Calculated properties

thallium technetium fluoride Tl$_2$TcF$_6$ in P$\bar{3}$m1, no. 164, substitutional cadmium impurity at the thallium site (Cd$_{Tl}$), site fraction 1/6 | r2SCAN (remark: doubtful: the average over energy may be far from the value at the Fermi level itself, and can even change the other way) | electronic DOS in a window of about ±0.4 eV centered on the Fermi energy: 0.913 states/eV per atom
Cs-Na-Bi compound CsNa$_2$Bi in Pmmn, no. 59, neutral cesium-site vacancy (V$_{Cs}$), supercell size: 32 atoms | PBEsol | electronic DOS in a window of about ±0.4 eV centered on the Fermi energy: 0.720 states/eV per atom
CsNa$_3$La$_2$Ru$_2$O$_{12}$ in P$\bar{4}$m2, no. 115 | r2SCAN | electronic DOS in a window of about ±0.4 eV centered on the Fermi energy: 0.472 states/eV per atom
Nb-Al compound Nb$_8$Al in Fmmm, no. 69, neutral antisite niobium on the aluminum sublattice (Nb$_{Al}$), supercell size: 36 atoms | r2SCAN+SOC | electronic DOS in a window of about ±0.4 eV centered on the Fermi energy: 1.089 states/eV per atom
TaSi$_6$C$_7$ in R3m, no. 160, substitutional germanium impurity at the carbon site (Ge$_{C}$) (site 7 of 7), x_Ge = 3.57% | r2SCAN | electronic DOS in a window of about ±0.4 eV centered on the Fermi energy: 0.148 states/eV per atom
TiB2 in P-3m1, Mn substituting for Ti, 1 in 18 | r2SCAN+rVV10 | electronic DOS in a window of about ±0.4 eV centered on the Fermi energy: 0.146 states/eV per atom | spin polarization around the Fermi energy: 21.25 % | total spin magnetic moment of the cell: 3.507 Bohr magnetons | maximum site-projected spin moment: 3.170 Bohr magnetons
Cu2GeTe3 in Cm | LDA | electronic DOS in a window of about ±0.4 eV centered on the Fermi energy: 0.268 states/eV per atom
W-Cr-Ga compound WCr$_4$Ga in F$\bar{4}$3m, no. 216 | MS2 | electronic DOS in a window of about ±0.4 eV centered on the Fermi energy: 0.582 states/eV per atom
Ba-Sr-Mg compound BaSr$_2$Mg in C2/m, no. 12 | OFR2 | electronic DOS in a window of about ±0.4 eV centered on the Fermi energy: 1.191 states/eV per atom
Mo-Al compound MoAl$_4$ in Cm, no. 8, substitutional gallium impurity at the aluminum site (Ga$_{Al}$) (site 6 of 7), site fraction 1/24 | PBEsol | electronic DOS in a window of about ±0.4 eV centered on the Fermi energy: 0.372 states/eV per atom
Mg14NbBi in P-6m2, neutral Mg vacancy (next to 10 Mg and 2 Nb), 48-atom cell | HSE06 | electronic DOS in a window of about ±0.4 eV centered on the Fermi energy: 0.410 states/eV per atom
Hf3Zr4TiN8 in Cm, neutral Zr vacancy (site 3 of 4), 48-atom cell | HISS | electronic DOS in a window of about ±0.4 eV centered on the Fermi energy: 0.252 states/eV per atom
Y$_8$GaGe$_3$Te$_4$ in R$\bar{3}$m, no. 166, substitutional tin impurity at the germanium site (Sn$_{Ge}$), site fraction 1/6 | BEEF-vdW | electronic DOS in a window of about ±0.4 eV centered on the Fermi energy: 0.446 states/eV per atom
AlNbCN in P3m1, neutral Nb vacancy (next to 4 C), 36-atom cell | PBEsol | electronic DOS in a window of about ±0.4 eV centered on the Fermi energy: 0.322 states/eV per atom
Ti-Rh-Al compound Ti$_6$Rh$_7$Al$_{16}$ in Fm$\bar{3}$m, no. 225 | PBEsol | electronic DOS in a window of about ±0.4 eV centered on the Fermi energy: 0.547 states/eV per atom
TaPt2S2Se4 in P3m1, neutral Ta-on-Pt antisite (next to 3 S and 3 Se), 36-atom cell | HSE12s | electronic DOS in a window of about ±0.4 eV centered on the Fermi energy: 0.301 states/eV per atom